Computed values

1. hydroxylated hexagonal La2O3(0001), with 10.0 OH per nm², surface O atom (bonded to 2 H and 2 La; donating an H bond to F, donating an H bond to O; 0.1 Å above the adsorbate-free surface's top heavy atom) beside reacted HF (split into F (on La) and H (on O)), coverage 0.83 per nm²: HSE06 ΔSCF on r2SCAN+rVV10 geometries (remark: its lab check passed, but had no case like this; one of several forms of this termination; the surface is metastable, as it has a lower form; the substrate's O line converged slowly; other products may be lower; a little less sure, as it converged slowly) XPS chemical shift of O 1s from the substrate component 4.25 eV
2. HfO2/SiO2 (both amorphous) between (001)-oriented TiN electrodes with O added at an areal density of 1.7 nm⁻², N atom (bonded to 6 Ti at 2.07 to 2.12 Å; 3.0 Å from the defect's centre; 2.1 Å into the electrode from the electrode's outer plane against the amorphous HfO2) at an N vacancy (4.2 Å into the electrode from the electrode's outer plane against the amorphous HfO2) in a stack: r2SCAN ΔSCF (remark: atoms' shifts narrowly missed their lab check; one small model of the interface; the stack has a lower, rebuilt form) N 1s CLS vs. the same atom with the defect absent 0.11 eV
3. transition state of the gas-phase addition MoO2(acac)2 + SiH2Cl2 → MoO(SiH2ClO)(acac)2Cl, singlet path; acac: acetylacetonate: ωB97X-D3(BJ) breaking silicon–chlorine bond distance 2.40 Å, Mayer bond index of the breaking Si···Cl bond 0.60, r(Mo–Cl) for the bond being formed 2.98 Å, Mo–Cl Mayer bond order (forming bond) 0.44, r(Si–O) for the bond being formed 1.72 Å, Si–O Mayer bond order (forming bond) 0.82
4. Rh in Fm-3m, cubic, (111) cleavage with Sn replacing Rh atoms at the fracture plane, 4.0 Sn atoms/nm² (1 per 4 primitive surface cells), charge-neutral supercell, cleaved between atomic layers 2.19 Å apart: r²SCAN (remark: not checked against measurements) change in unrelaxed cleavage energy per Sn atom with respect to the pristine crystal -1.01 eV, maximum traction under rigid separation 30.0 GPa, relative change in cohesive strength (peak traction) vs. the pure crystal -13.2 %
5. zinc-blende GaAs in F-43m, Co on Ga's site, charge -1, spin 3/2, about Td symmetry, nucleus: As with 1 Co at 2.42 Å and 3 Ga at 2.43 Å, 2.42 Å from the atom with the most spin, mean of 4 alike: PBEsol on HSE06 geometries (remark: the isotropic part lacks core polarization; in a test radical the isotropic part was over 25% off the all-electron value) ⁷⁵As isotropic hfcc 45.6 MHz, axial hyperfine interaction parameter b for ⁷⁵As (where A∥ = a + 2b) 6.24 MHz
6. the reaction Si3H8* → SiH3SiH2SiH2* + H* on Si-terminated IrSi(011) (axes b < a < c) precovered with 7.6 Si per nm², 1.57 nm² cell: r2SCAN+rVV10//rev-vdW-DF2 (remark: the same calculation in rev-vdW-DF2 missed its lab check on clean surfaces' barriers; it binds differently on the clean surface; the clean surface's value is doubtful) transition-state energy relative to that on the clean surface, both referenced to the gas phase 0.52 eV
7. the reaction CoI2* → CoI* + I* on Co/Si-terminated CoSi2(110): RPBE//rev-vdW-DF2 (remark: this method puts whole depositions too far uphill) ΔEr (each adsorbed species calculated separately) -0.99 eV
8. 4H-SiC in P6_3mc, hexagonal, defect pair of Ge substituting for Si and a H interstitial, Si k-site, spin moment 0 μB at q = +1, 1 μB at q = 0, not the ground-state structure at q = +1 but a metastable one: HSE (remark: one charge is never the lowest (negative U); one vibration describes it poorly; from an extrapolated curve; such values missed their lab check) Huang-Rhys parameter for charge state 0, from the relaxed geometry of charge state +1 19
9. ordered Hf0.5Zr0.5O2 in P-1, triclinic, Li substituting for Zr, ordered alloy: HSE (remark: a charge may not be stable; the host's gap may be too narrow) donor level (+/0) above Ev 1.51 eV, donor level (+/0) below Ec 3.93 eV, acceptor level (0/-) above Ev 1.59 eV, acceptor level (0/-) below Ec 3.86 eV
10. Al(C2H5)(MeCp) adsorbed on Al-terminated D023-ZrAl3(110): r2SCAN+rVV10//rev-vdW-DF2 (remark: the same calculation in rev-vdW-DF2 missed its lab check; some starts fell apart, so it may be short-lived) formation energy referenced to solid Al and gas-phase CH4 and H2 7.33 eV
11. Pd2Al3(10-10) in P-3m1, trigonal, D513 structure, 18.2 Å slab, cut between atomic planes 1.22 Å apart, with Al outermost on one side and Pd and Al on the other, reconstructed in a cell of 5.16 × 8.43 Å, on the side cut with Pd and Al outermost, for the outermost Pd atom: r²SCAN net Bader charge -1.91 e, closest Pd-Al contact 2.429 Å
12. a-In-Zn-O (cation ratio In:Zn = 2:1), In atom (bonded to 5 O at 2.10 to 2.23 Å), quenched sample no. 8, free of defects: r2SCAN with semicore states (remark: such values missed their lab check, which had only other elements; a learned potential made the glass) ¹¹⁵In quadrupole coupling C_Q (eQV_zz/h) 305 MHz
13. interstitial Co atom located within the sheet of suspended monolayer InSe: rev-vdW-DF2 (remark: not checked against measurements) binding energy of the free neutral atom to the sheet (positive if bound) 3.35 eV
14. cubic Y2O3 in Ia-3, Al on Y's site next to Ge on Y's site, charge +1, on the Y site with 6 O at 2.28 Å and the Y site with 6 O at 2.25 to 2.33 Å: r²SCAN (remark: such values missed their lab check, which had only other elements) initial-state Y 3d core-level shift ΔEB with respect to the perfect crystal for the atom at 2.8 Å from the defect centre 0.40 eV, initial-state Y 3d core-level shift ΔEB with respect to the perfect crystal for the atom at 3.0 Å from the defect centre 0.44 eV, initial-state Y 3d core-level shift ΔEB with respect to the perfect crystal for the atom at 3.6 Å from the defect centre 0.46 eV, initial-state Y 3d core-level shift ΔEB with respect to the perfect crystal for the atom at 4.3 Å from the defect centre 0.43 eV, initial-state ΔEB(Y 3d), defective minus perfect crystal, for a single atom 4.6 Å from the defect centre (lower signed value of 2 site types there) 0.22 eV, initial-state Y 3d core-level binding energy shift relative to the pristine crystal for an atom 4.6 Å from the defect center (higher value of 2 inequivalent site types at that distance) 0.29 eV
15. Si dangling bond back-bonded to two O and one Ge near the SiO2/Ge(001) interface, 1.1 Å into the amorphous SiO2 from interface 2, total charge 0, reaction: Si• + NH3 → Si-NH2 + H: r2SCAN+rVV10 (remark: one path at one site in one model; the bonds that change differ from those named; the released atom ends up bonded, not free; the products have a lower arrangement; not checked against measurements) EFS relative to neutral DB + NH3(g) -0.48 eV
16. gas-phase protolysis WHCp2F + HF → WCp2F2 + H2: ωB97X-D3(BJ) W-F bond length in the first product (bond formed by the reaction) 1.98 Å, Mayer bond order (MBO) of the newly formed W–F bond in the first product 0.84, Hirshfeld atomic charge of tungsten in product 1 0.43 e, H–H bond distance (new bond, second product) 0.76 Å, Mayer BO (new H-H bond, product 2) 1.00
17. rutile SnO2 in P4_2/mnm, tetragonal, defect pair of Ga substituting for Sn and Sb substituting for Sn, lowest-energy configuration for each charge state: HSE (remark: not checked against measurements) donor level (+/0) above Ev 0.37 eV, pressure coefficient of the (+1/0) charge transition level with respect to the valence band edge -7 meV/GPa, pressure coefficient of EC − ε(+1/0) 62 meV/GPa
18. thermal ALD of Ru on Ru(10-11) from Ru(EtCp)(dmpd), then H2O, doses: 10 Pa for 2 s then 100 Pa for 10 s, with 5 s purges, dmpd: 2,4-dimethylpentadienyl: a mean-field microkinetic model on rev-vdW-DF2 (worse than guessing on published processes) (remark: this model missed its lab check; the model has no sink for the precursor's carbon, so any that stays limits growth; self-limited growth) net Ru deposition per ALD cycle at 300 °C 0.69 atoms/nm², net Ru deposition per ALD cycle at 400 °C 0.83 atoms/nm²
19. unsupported 6-cation-layer HfO2 (010) slab cleaved from the centrosymmetric orthorhombic Pbcn phase, reference cell for hkl: 4.9 × 5.7 × 5.2 Å, adsorbate loading per face: 2 H2O per 25 Å²: one-shot HSE06 on r2SCAN+rVV10 orbitals and geometries (remark: not checked against measurements; it may have no barrier to the lower form; only metastable) E_rel w.r.t. monoclinic P21/c bulk and H2O(g) at 0 K 57.7 meV per cation
20. amorphous SrTiO3, reaction Sr-O + NH3 → Sr-NH2 + H-O of one molecule with one Sr-O bond, at one 2.41 Å bond picked for a low transition state, with the attacked Sr bonded to 7 O, and the leaving O to 2 Ti and 1 Sr at angles of 106° and 159° to the bond: rev-vdW-DF2 on r2SCAN+rVV10 geometries (remark: the same calculation in r2SCAN+rVV10 missed its lab check on reaction energies; a learned potential made the glass; other bonds change too; the search is unsure in glasses with a metal; the attacked bond doesn't fully break) energy of the product minus that of the free molecule plus the empty glass 0.41 eV
21. Zr(NMe2)4 adsorbed on bare Cu2O(111), coverage 0.81 per nm², intact: rev-vdW-DF2//r2SCAN+rVV10 (remark: not checked against measurements) adsorption energy, negative when adsorption is favourable -3.47 eV
22. amorphous In-Zn oxide (In:Zn = 1:3), O atom (bonded to 2 In and 1 Zn; to 2 In and 2 Zn without the defect; 2.89 Å from the defect) at an O vacancy holding one H (charge -1; as H on metal; the missing O was bonded to 3 In and 1 Zn; nearest metals Zn at 1.8 Å, In at 1.9 Å, Zn at 2.0 Å, In at 2.8 Å and In at 3.7 Å): LAK on r2SCAN geometries (remark: such values missed their lab check; a learned potential made the glass; it may ionize in a larger cell; metals trap two of the electrons, and in HSE06 such forms are almost never as stable as charge +1; includes a lasting rearrangement of the glass) C_Q (e²qQ/h) of ¹⁷O 4.01 MHz
23. Cu2Al3 in P-3m1, trigonal, freestanding 0.41 nm (11-20) film, 2-atomic-layer-thick film: RPBE on rescaled r2SCAN geometries (remark: not checked against measurements) excess energy with respect to bulk at 0 K 0.395 eV/atom, excess energy per unit nominal surface area at 0 K 0.86 J m⁻²
24. MgO in Fm-3m, cubic, Re substituting for Mg, net spin moment: 2 μB for charge +1, 1 μB for charge 0: DD-r2SCAN donor level (+/0) above Ev 5.78 eV, donor level (+/0) below Ec 2.84 eV